Relaxed structures from a DFT study of an ordered monolayer of the phosphonic acid C10H6F17O3P (R-PO(OH)2 → RPO3H* + H*, R = 1H,1H,2H,2H-perfluorodecyl, H* on a surface anion) on bare β-Ga2O3(010)

They can include metastable forms, forms that only their symmetry keeps from distorting, and reference structures, such as a clean host or a free molecule. Many lattices were held, and may come from another functional. Learned potentials proposed many of the starting structures, and made any amorphous part.

A slab (20 C, 34 F, 24 Ga, 12 H, 42 O and 2 P atoms), relaxed in rev-vdW-DF2 with the first 20 atoms held:
134
Lattice="2.8843 11.8541 0 -5.7975 0 0 0 0 42" pbc="T T F"
O -4.342 0.069 1.014
O -4.298 3.641 1.036
O -1.664 3.983 1
O -1.263 7.878 1.001
O 1.372 8.219 1.035
O 1.416 11.791 1.014
Ga -4.383 1.8 1.404
Ga -0.049 4.481 1.366
Ga -2.877 7.38 1.366
Ga 1.456 10.06 1.404
Ga -1.458 0.983 2.488
Ga -2.792 4.064 2.471
Ga -0.135 7.796 2.471
Ga -1.469 10.877 2.488
O 0.099 5.854 2.574
O -3.025 6.006 2.574
O 0.068 2.008 2.723
O -2.979 2.07 2.684
O 0.053 9.79 2.684
O -2.995 9.852 2.723
O -1.623 4.073 4.1
O -1.302 7.802 4.112
O 1.292 7.981 4.134
O -1.448 11.829 4.132
O -1.492 0.043 4.183
O -4.226 3.88 4.16
Ga 0.007 4.915 4.21
Ga -2.935 6.96 4.188
Ga 1.521 9.97 4.237
Ga -4.481 1.898 4.27
Ga -2.781 4.039 5.643
O -3.03 2.069 5.703
O -2.986 5.954 5.719
Ga -0.137 7.815 5.668
O 0.082 9.798 5.66
Ga -1.507 10.79 5.659
Ga -1.465 1.019 5.794
O 0.129 1.953 5.794
O 0.068 5.915 5.752
O -3.102 9.887 5.787
O -1.582 4.065 7.192
Ga -2.932 7.011 7.239
O -1.332 7.882 7.226
O 1.295 7.999 7.22
Ga 1.365 10.004 7.217
O -1.368 11.79 7.194
Ga -4.405 1.864 7.289
O -4.279 3.869 7.297
Ga 0.017 4.942 7.332
O -1.472 0.039 7.409
O -2.967 2.155 8.599
O 0.115 9.775 8.625
Ga -2.775 3.997 8.684
O -3.082 5.884 8.725
Ga -0.122 7.933 8.807
O 0.278 1.409 8.888
O -0.034 6.006 8.901
Ga -1.236 11.016 8.855
Ga -1.592 1.024 9.125
O -2.842 10.094 9.276
H -3.527 6.366 9.471
H -5.22 2.087 9.599
H -0.649 5.556 9.556
O 1.703 7.952 9.993
O -0.116 11.83 10.139
O -1.625 4.277 10.203
O -1.528 8.108 10.206
P -2.882 8.846 10.287
O 0.7 3.306 10.597
H -3.346 0.737 10.656
O -1.38 1.84 10.937
P -0.757 3.258 11.051
H -2.547 11.601 11.803
H -1.137 10.5 11.925
C -3.087 9.498 11.958
H 1.651 9.783 12.069
C -2.166 10.681 12.277
H -0.683 5.968 12.499
H 0.856 5.067 12.578
H -2.9 8.649 12.638
C -0.914 3.802 12.759
H -1.985 3.894 13.001
C -0.168 5.125 12.988
F -4.506 1.369 13.376
H -0.493 3.005 13.391
C -2.081 10.917 13.772
F -2.814 0.04 13.874
F 0.292 7.722 14.027
C -4.121 0.31 14.168
F 2.459 11.085 14.31
F -1.51 9.819 14.378
C -0.063 5.407 14.471
F -3.753 6.482 14.549
C 0.721 6.699 14.836
F -1.322 5.516 15.029
F 0.579 4.356 15.097
F -2.673 2.459 15.317
C -4.27 0.741 15.677
F -5.37 1.543 15.774
F -3.598 8.827 16.011
C -3.033 1.513 16.242
C 0.552 7.147 16.341
F -2.017 0.618 16.399
F -0.533 7.972 16.413
F -1.58 11.484 16.441
C 1.786 7.902 16.928
F 0.327 6.049 17.117
F -3.017 6.991 17.13
F -1.324 3.545 17.344
F -4.17 3.235 17.454
C -3.283 2.214 17.625
F 0.831 9.811 17.985
F -2.1 9.522 18.242
C -1.987 2.808 18.281
C 1.484 8.651 18.281
F -3.823 1.289 18.473
F -1.182 1.783 18.687
F -2.795 4.91 19.073
F 0.672 7.873 19.057
C -3.016 8.982 19.1
C -2.273 3.732 19.515
F -0.027 4.575 19.597
F -2.518 7.819 19.613
F 2.159 11.185 19.803
F -3.179 3.125 20.339
C -3.223 9.98 20.286
C -1.014 4.077 20.376
F -0.966 10.794 20.383
F -0.554 2.99 21.031
F 1.617 9.475 21.119
C -1.946 10.26 21.146
F -1.361 5.014 21.288
F -1.486 9.135 21.733
F -2.273 11.149 22.112

A slab (20 C, 34 F, 24 Ga, 12 H, 42 O and 2 P atoms), relaxed in rev-vdW-DF2 with the first 20 atoms held:
134
Lattice="2.8843 11.8541 0 -5.7975 0 0 0 0 42" pbc="T T F"
O -4.342 0.069 1.014
O -4.298 3.641 1.036
O -1.664 3.983 1
O -1.263 7.878 1.001
O 1.372 8.219 1.035
O 1.416 11.791 1.014
Ga -4.383 1.8 1.404
Ga -0.049 4.481 1.366
Ga -2.877 7.38 1.366
Ga 1.456 10.06 1.404
Ga -1.458 0.983 2.488
Ga -2.792 4.064 2.471
Ga -0.135 7.796 2.471
Ga -1.469 10.877 2.488
O 0.099 5.854 2.574
O -3.025 6.006 2.574
O 0.068 2.008 2.723
O -2.979 2.07 2.684
O 0.053 9.79 2.684
O -2.995 9.852 2.723
O -4.219 3.884 4.138
O -1.613 4.079 4.083
O -1.287 7.812 4.123
O 1.288 7.986 4.148
O -1.444 11.815 4.134
O -1.482 0.03 4.188
Ga 0.015 4.922 4.209
Ga -2.927 6.982 4.182
Ga -4.464 1.888 4.251
Ga 1.525 9.963 4.263
Ga -2.784 4.057 5.603
O -3.01 2.048 5.652
O -2.961 5.985 5.712
Ga -0.132 7.805 5.69
O 0.092 9.803 5.732
Ga -1.513 10.775 5.658
Ga -1.447 1.012 5.792
O 0.142 1.959 5.77
O 0.085 5.901 5.762
O -3.1 9.851 5.805
O -1.553 4.035 7.125
Ga -4.372 1.874 7.237
O -4.168 3.902 7.175
O -1.425 11.798 7.199
Ga 0.053 4.862 7.312
Ga -2.935 7 7.257
O -1.316 7.855 7.258
O 1.259 7.974 7.268
Ga 1.403 9.969 7.323
O -1.335 0.021 7.433
O -2.899 1.977 8.463
Ga -2.741 3.868 8.57
O 0.096 2.377 8.693
O -2.968 5.806 8.718
Ga -0.143 7.906 8.84
O 0.057 9.852 8.797
Ga -1.459 10.896 8.8
O -0.041 5.895 8.915
O -2.958 9.639 8.861
Ga -1.269 1.086 9.033
H -5.172 2.442 9.545
H -0.78 5.594 9.49
H -3.521 6.179 9.451
O -5.311 0.068 9.976
O 1.557 7.759 9.988
P -3.013 8.678 10.141
O -1.642 7.967 10.188
O -2.309 3.79 10.401
H -4.836 0.803 10.49
O -1.828 1.267 10.828
O -4.229 2.212 11.094
P -2.736 2.497 11.216
H 1.864 10.434 11.447
C -3.3 9.564 11.687
H -1.421 10.671 11.9
H -0.851 4.442 12.286
H 1.894 8.861 12.287
C -2.062 9.989 12.477
H -1.462 9.115 12.778
C -2.317 2.938 12.914
H -0.127 3.016 13.07
C -0.99 3.7 13.087
H -3.158 3.566 13.246
F 2.555 11.844 13.39
H -2.329 2.025 13.524
F 0.606 6.023 13.73
C -2.509 10.72 13.73
F -0.412 11.812 13.824
C -1.041 4.445 14.406
F -2.065 5.382 14.369
F -3.337 9.91 14.48
C -1.328 11.183 14.633
C 0.248 5.23 14.796
F -4.552 4.318 15.007
F -4.925 1.518 15.231
F -0.733 10.073 15.165
F -1.324 3.566 15.429
F -3.666 7.318 15.635
C -4.621 0.302 15.787
F -0.689 7.201 15.753
C 0.109 6.135 16.072
F -2.331 0.729 16.253
F -2.84 11.649 16.396
C 1.446 6.718 16.651
C -3.527 0.535 16.878
F -3.44 2.901 17.108
F -0.492 5.399 17.05
F -3.599 5.701 17.159
F 0.821 8.954 17.2
F -0.566 11.278 17.665
C -3.815 1.783 17.789
C 1.21 7.784 17.786
F -2.256 8.267 17.852
F -5.152 1.854 18.048
F 0.224 7.339 18.618
C -3.334 8.089 18.667
F -3.07 10.46 18.837
F -1.805 1.217 18.961
F -1.935 3.853 19.114
C -3.049 1.744 19.158
F -3.099 7.02 19.485
C -3.501 9.386 19.553
F -4.075 3.828 19.727
C -2.884 3.16 19.806
F 0.985 9.579 19.874
F -3.734 0.936 20.02
F -1.428 8.965 20.673
C -2.704 9.348 20.894
C -2.446 3.146 21.305
F -2.7 10.587 21.437
F -1.332 2.395 21.466
F -2.175 4.415 21.687
F -3.277 8.497 21.772
F -3.424 2.659 22.097

A slab (20 C, 34 F, 24 Ga, 12 H, 42 O and 2 P atoms), relaxed in rev-vdW-DF2 with the first 20 atoms held:
134
Lattice="2.8843 11.8541 0 -5.7975 0 0 0 0 42" pbc="T T F"
O -4.342 0.069 1.014
O -4.298 3.641 1.036
O -1.664 3.983 1
O -1.263 7.878 1.001
O 1.372 8.219 1.035
O 1.416 11.791 1.014
Ga -4.383 1.8 1.404
Ga -0.049 4.481 1.366
Ga -2.877 7.38 1.366
Ga 1.456 10.06 1.404
Ga -1.458 0.983 2.488
Ga -2.792 4.064 2.471
Ga -0.135 7.796 2.471
Ga -1.469 10.877 2.488
O 0.099 5.854 2.574
O -3.025 6.006 2.574
O 0.068 2.008 2.723
O -2.979 2.07 2.684
O 0.053 9.79 2.684
O -2.995 9.852 2.723
O -1.627 4.031 4.11
O -1.307 7.819 4.083
O 1.301 8.005 4.146
O -1.492 0.05 4.166
O -4.223 3.851 4.16
Ga 0.004 4.879 4.182
Ga -2.932 6.961 4.183
O -1.438 11.834 4.156
Ga -4.467 1.89 4.276
Ga 1.534 9.987 4.265
Ga -0.136 7.825 5.613
Ga -2.782 4.029 5.669
O -2.992 5.937 5.688
O 0.049 5.898 5.692
O 0.076 9.849 5.721
Ga -1.495 10.872 5.746
Ga -1.428 1.003 5.764
O 0.175 1.91 5.833
O -3.002 2.031 5.761
O -3.107 9.982 5.805
O -1.408 7.844 7.097
O -4.165 3.862 7.219
O -1.523 4.003 7.223
Ga 0.08 4.88 7.24
Ga -3.021 7.001 7.216
O 1.204 7.985 7.15
Ga 1.413 9.959 7.323
O -1.502 0.066 7.414
Ga -4.347 1.921 7.354
O -1.406 11.825 7.394
Ga -0.311 7.768 8.613
O -2.986 9.614 8.649
Ga -2.632 4.168 8.748
O -3.19 5.958 8.701
O 0.215 5.937 8.76
O 0.058 9.637 8.786
O 0.121 2.083 8.868
O -2.969 2.274 8.902
H 1.326 5.95 8.887
Ga -1.45 10.677 8.872
Ga -1.516 1.131 8.955
H -3.366 9.459 9.577
H -5.121 1.893 9.657
O -1.33 7.456 10.189
O -1.869 4.77 10.492
O -1.894 11.538 10.466
O -1.468 0.195 10.554
P -1.806 6.23 11.01
O 2.236 9.69 11.2
P 2.549 11.173 11.213
O -3.255 6.682 11.536
H -3.36 7.667 11.467
H 0.2 5.675 12.202
H 0.298 8.111 12.322
H -4.157 1.162 12.514
H 0.101 2.073 12.514
C -0.739 6.186 12.466
C -0.462 7.62 12.95
H -1.368 8.245 12.893
C 2.77 11.775 12.894
C -5.147 1.246 12.993
H -1.251 5.586 13.237
H -1.115 0.001 13.35
H -2.486 10.982 13.433
F -4.45 3.853 13.873
F -0.219 10.021 14.199
F -2.765 2.51 14.372
C -0.019 7.646 14.395
C -4.948 1.6 14.455
F 1.811 9.176 14.496
F 0.99 6.739 14.635
C -4.049 2.842 14.711
C 0.495 9.05 14.864
F -4.377 0.536 15.122
F -0.366 1.853 15.052
F -1.085 7.291 15.202
F -2.398 4.934 15.671
F 1.013 11.582 16.059
C -4.109 3.369 16.197
F 0.63 4.224 16.287
C 0.365 9.308 16.4
C -2.819 4.11 16.678
F -0.955 9.496 16.689
F -1.861 3.174 16.927
C 1.159 10.544 16.935
F -4.318 2.318 17.039
F 2.478 10.212 17.002
F 0.817 8.202 17.052
F -3.762 6.069 17.642
F -0.925 6.01 17.717
C -3.042 4.965 17.978
F -0.56 0.886 18.204
F -0.453 11.755 18.213
C 0.684 11.017 18.358
C -1.722 5.448 18.67
F -3.761 4.217 18.868
C -1.123 0.025 19.102
F 0.406 9.921 19.123
F -1.077 4.373 19.211
F -2.339 7.688 19.241
F -3.068 11.046 19.588
F -2.425 1.898 19.79
C -1.943 6.509 19.803
F 0.365 7.154 19.872
C -1.694 0.864 20.29
F 0.36 2.092 20.509
F -2.915 6.067 20.654
C -0.673 6.81 20.664
F -2.509 0.073 21.051
C -0.598 1.469 21.231
F -0.324 5.742 21.412
F -0.95 7.843 21.492
F -0.024 0.509 21.986
F -1.18 2.372 22.052

A slab (24 Ga and 36 O atoms), relaxed in rev-vdW-DF2 with the first 20 atoms held:
60
Lattice="2.8843 11.8541 0 -5.7975 0 0 0 0 42" pbc="T T F"
O -4.342 0.069 1.014
O -4.298 3.641 1.036
O -1.664 3.983 1
O -1.263 7.878 1
O 1.372 8.219 1.035
O 1.416 11.791 1.014
Ga -4.383 1.8 1.404
Ga -0.049 4.481 1.366
Ga -2.877 7.38 1.366
Ga 1.456 10.06 1.404
Ga -1.458 0.983 2.488
Ga -2.792 4.064 2.471
Ga -0.135 7.796 2.471
Ga -1.469 10.877 2.488
O 0.099 5.854 2.574
O -3.025 6.006 2.574
O 0.068 2.008 2.723
O -2.979 2.07 2.684
O 0.053 9.79 2.684
O -2.995 9.852 2.723
O -1.622 4.04 4.072
O -1.345 7.831 4.055
O 1.282 8.014 4.136
O -1.498 0.046 4.175
O -4.252 3.851 4.157
Ga -0.008 4.909 4.218
Ga -2.962 6.954 4.2
Ga 1.545 10.001 4.218
O -1.424 11.811 4.174
Ga -4.491 1.869 4.307
Ga -2.806 4.005 5.591
Ga -0.181 7.829 5.552
O -3.054 2.025 5.743
O -2.946 5.938 5.705
O 0.048 5.95 5.725
O 0.091 9.826 5.708
Ga -1.507 0.993 5.806
O -3.037 9.967 5.756
Ga -1.464 10.922 5.809
O 0.152 1.784 5.861
O -4.282 3.918 7.126
O -1.55 4.01 7.08
O -1.348 7.964 7.141
O 1.444 7.958 7.127
Ga 1.471 9.901 7.129
Ga -2.835 6.856 7.332
Ga -0.009 4.976 7.366
O 1.277 11.808 7.436
Ga -4.557 1.957 7.499
O -1.486 11.773 7.525
Ga 0.016 7.73 8.448
Ga -2.858 4.168 8.458
O -3.001 2.369 8.787
O 0.387 9.535 8.775
Ga -0.262 11.273 8.83
O 0.082 2.231 8.919
O -2.905 5.913 8.882
O 0.011 6 8.883
Ga -1.436 1.398 9.176
O -2.257 0.146 10.206

A slab (10 C, 17 F, 24 Ga, 6 H, 39 O and 1 P atoms), relaxed in rev-vdW-DF2 with the first 20 atoms held:
97
Lattice="2.8843 11.8541 0 -5.7975 0 0 0 0 42" pbc="T T F"
O -4.342 0.069 1.014
O -4.298 3.641 1.036
O -1.664 3.983 1
O -1.263 7.878 1
O 1.372 8.219 1.035
O 1.416 11.791 1.014
Ga -4.383 1.8 1.404
Ga -0.049 4.481 1.366
Ga -2.877 7.38 1.366
Ga 1.456 10.06 1.404
Ga -1.458 0.983 2.488
Ga -2.792 4.064 2.471
Ga -0.135 7.796 2.471
Ga -1.469 10.877 2.488
O 0.099 5.854 2.574
O -3.025 6.006 2.574
O 0.068 2.008 2.723
O -2.979 2.07 2.684
O 0.053 9.79 2.684
O -2.995 9.852 2.723
O -4.221 3.861 4.146
O -1.609 4.043 4.078
O -1.316 7.819 4.076
O 1.301 7.999 4.148
O -1.502 0.04 4.156
Ga 0.013 4.907 4.211
Ga -2.934 6.95 4.214
O -1.428 11.823 4.154
Ga -4.473 1.882 4.258
Ga 1.548 9.979 4.269
Ga -2.778 4.038 5.596
Ga -0.14 7.828 5.594
Ga -1.461 0.995 5.747
O -3.033 2.036 5.742
O -2.972 5.942 5.74
O 0.044 5.919 5.73
O 0.111 9.829 5.742
Ga -1.462 10.854 5.739
O 0.148 1.889 5.787
O -3.085 9.993 5.806
O -1.53 3.942 7.124
O -1.4 7.91 7.1
O -4.262 3.898 7.164
O 1.316 7.97 7.168
Ga -4.419 1.914 7.295
Ga 1.499 9.955 7.347
O -1.511 0.063 7.402
Ga -0.006 4.982 7.367
Ga -2.934 6.903 7.373
O -1.393 11.818 7.372
Ga -2.839 4.143 8.481
Ga -0.115 7.748 8.481
O -2.955 9.648 8.74
O 0.08 2.148 8.778
O 0.082 9.598 8.843
Ga -1.546 1.194 8.898
O -3.028 2.296 8.853
O -2.943 5.887 8.897
O -0.028 5.996 8.887
Ga -1.402 10.701 8.877
H -5.171 1.923 9.566
H -3.314 9.581 9.698
O -1.818 11.817 10.332
O -1.441 0.286 10.494
P 2.679 11.435 11.171
O -3.3 9.949 11.286
F 0.975 6.957 11.374
F -0.629 2.902 11.469
F -4.211 4.326 11.633
H -4.134 1.652 12.106
F -0.068 9.046 12.147
F -1.108 5.469 12.18
C 0.02 2.898 12.696
C 0.754 6.854 12.708
C 0.023 0.357 12.794
C 0.846 4.221 12.783
C -4.939 1.648 12.861
C -0.014 5.519 12.991
H -0.977 0.51 13.227
C -0.029 8.167 13.181
F -3.835 6.774 13.342
H -2.403 11.437 13.401
F -1.317 7.842 13.499
F -0.972 2.943 13.659
H -4.457 1.719 13.848
F -4.082 4.113 13.836
F -0.06 11.102 13.889
F 1.896 9.237 14.121
F -0.416 5.524 14.3
C 0.619 8.877 14.422
C -0.115 10.172 14.897
F -1.422 9.903 15.172
F 0.628 7.991 15.465
F 1.776 11.197 15.994
C 0.479 10.86 16.171
F -3.114 0.141 16.398
F 0.373 10.063 17.251

A slab (10 C, 17 F, 24 Ga, 6 H, 39 O and 1 P atoms), relaxed in rev-vdW-DF2 with the first 20 atoms held:
97
Lattice="2.8843 11.8541 0 -5.7975 0 0 0 0 42" pbc="T T F"
O -4.342 0.069 1.014
O -4.298 3.641 1.036
O -1.664 3.983 1
O -1.263 7.878 1
O 1.372 8.219 1.035
O 1.416 11.791 1.014
Ga -4.383 1.8 1.404
Ga -0.049 4.481 1.366
Ga -2.877 7.38 1.366
Ga 1.456 10.06 1.404
Ga -1.458 0.983 2.488
Ga -2.792 4.064 2.471
Ga -0.135 7.796 2.471
Ga -1.469 10.877 2.488
O 0.099 5.854 2.574
O -3.025 6.006 2.574
O 0.068 2.008 2.723
O -2.979 2.07 2.684
O 0.053 9.79 2.684
O -2.995 9.852 2.723
O -4.219 3.863 4.145
O -1.606 4.044 4.077
O -1.315 7.822 4.079
O 1.301 7.999 4.148
O -1.429 11.825 4.146
O -1.501 0.039 4.162
Ga 0.015 4.909 4.212
Ga -2.933 6.952 4.213
Ga -4.474 1.884 4.255
Ga 1.547 9.978 4.269
Ga -2.774 4.039 5.594
Ga -0.139 7.828 5.597
O -3.028 2.034 5.74
O -2.966 5.945 5.738
O 0.045 5.92 5.733
O 0.111 9.828 5.743
Ga -1.465 10.851 5.723
Ga -1.457 0.989 5.76
O 0.148 1.889 5.785
O -3.089 9.991 5.811
O -1.524 3.944 7.123
O -1.396 7.913 7.11
O -4.253 3.903 7.153
O 1.318 7.966 7.166
Ga -4.409 1.914 7.284
O -1.392 11.812 7.347
O -1.504 0.063 7.429
Ga 0.001 4.98 7.37
Ga -2.93 6.903 7.372
Ga 1.494 9.95 7.353
Ga -2.837 4.145 8.476
Ga -0.105 7.735 8.488
O 0.095 2.18 8.767
O -3.027 2.297 8.838
O -2.98 9.641 8.773
O 0.083 9.589 8.84
Ga -1.412 10.672 8.834
Ga -1.531 1.216 8.913
O -2.931 5.888 8.895
O -0.01 5.987 8.899
H -5.145 1.895 9.529
H -3.343 9.652 9.729
O -1.774 11.824 10.238
O -1.326 0.538 10.611
P 2.773 11.567 11.198
O -3.336 10.109 11.338
H -4.127 1.843 11.417
F -2.681 3.784 11.711
H 0.209 2.679 12.029
C -4.791 1.965 12.287
F -1.035 5.944 12.35
F -4.456 4.768 12.623
C -5.388 0.606 12.689
C -3.376 3.981 12.892
F -2.973 6.846 12.909
F -1.371 8.94 13.167
H -1.752 11.824 13.182
F 0.592 7.93 13.294
H -0.446 0.73 13.367
C -3.926 2.592 13.359
C -1.918 6.131 13.376
F -2.844 1.779 13.646
F 0.467 10.926 13.555
C -2.417 4.723 13.875
C -0.522 8.27 13.998
F -1.321 3.931 14.071
F -4.616 2.764 14.537
C -1.219 6.965 14.507
F 2.13 9.824 14.479
C 0.909 10.34 14.696
F -3.064 4.887 15.065
F -0.282 6.177 15.112
C -0.098 9.242 15.154
F -2.16 7.33 15.43
F -1.201 9.878 15.64
F 1.007 11.289 15.656
F 0.488 8.537 16.166

A slab (10 C, 17 F, 24 Ga, 6 H, 39 O and 1 P atoms), relaxed in rev-vdW-DF2 with the first 20 atoms held:
97
Lattice="2.8843 11.8541 0 -5.7975 0 0 0 0 42" pbc="T T F"
O -4.342 0.069 1.014
O -4.298 3.641 1.036
O -1.664 3.983 1
O -1.263 7.878 1
O 1.372 8.219 1.035
O 1.416 11.791 1.014
Ga -4.383 1.8 1.404
Ga -0.049 4.481 1.366
Ga -2.877 7.38 1.366
Ga 1.456 10.06 1.404
Ga -1.458 0.983 2.488
Ga -2.792 4.064 2.471
Ga -0.135 7.796 2.471
Ga -1.469 10.877 2.488
O 0.099 5.854 2.574
O -3.025 6.006 2.574
O 0.068 2.008 2.723
O -2.979 2.07 2.684
O 0.053 9.79 2.684
O -2.995 9.852 2.723
O -4.229 3.861 4.148
O -1.612 4.04 4.075
O -1.319 7.82 4.076
O 1.295 8.001 4.146
O -1.499 0.038 4.153
Ga 0.007 4.909 4.213
Ga -2.94 6.954 4.21
O -1.426 11.82 4.158
Ga -4.475 1.88 4.269
Ga 1.547 9.98 4.26
Ga -2.787 4.032 5.592
Ga -0.149 7.825 5.593
Ga -1.464 1.006 5.739
O -3.039 2.03 5.742
O -2.974 5.942 5.727
O 0.042 5.92 5.735
O 0.105 9.828 5.743
O 0.158 1.868 5.805
O -3.077 9.977 5.793
Ga -1.467 10.867 5.751
O -1.529 3.948 7.095
O -1.403 7.919 7.116
O -4.243 3.895 7.162
O 1.332 7.965 7.161
Ga -4.426 1.91 7.346
Ga 1.488 9.95 7.303
O -1.534 0.046 7.375
Ga 0.003 4.957 7.366
Ga -2.926 6.879 7.362
O -1.421 11.801 7.409
Ga -2.814 4.115 8.477
Ga -0.095 7.719 8.47
O 0.033 2.224 8.739
O -3.012 2.266 8.839
O 0.092 9.565 8.844
O -3.008 9.705 8.787
Ga -1.521 1.173 8.874
O -2.887 5.866 8.882
O 0.018 5.976 8.887
Ga -1.39 10.668 8.899
H 2.25 9.886 9.592
H 0.393 2.283 9.699
O -1.123 0.089 10.344
O -1.521 11.51 10.534
P -5.614 0.436 11.182
O 0.423 1.918 11.271
F 1.578 6.493 11.33
F 1.842 9.208 11.498
F -3.229 4.238 11.586
F -1.761 7.615 11.806
H -1.478 9.993 12.46
C -3.671 6.405 12.564
C -2.944 4.976 12.695
F -1.593 5.145 12.758
C -2.724 7.628 12.786
C -3.38 9.046 12.755
C -2.959 11.559 12.83
F -2.891 1.972 13.139
C -2.389 10.15 13.059
H 1.763 11.606 13.058
H -5.344 0.409 13.513
F 1.113 6.485 13.483
F 1.37 9.091 13.654
F -4.747 3.911 13.797
C -3.42 4.166 13.95
F -2.116 7.486 14.008
H -2.11 10.025 14.116
C -2.695 2.797 14.21
F -1.358 3.011 14.36
F -0.114 11.636 14.725
F -3.222 4.945 15.06
F -4.551 1.912 15.47
C -3.193 2.056 15.504
C -2.606 0.621 15.717
F -1.257 0.639 15.761
F -2.854 2.789 16.602
F -3.072 0.135 16.887
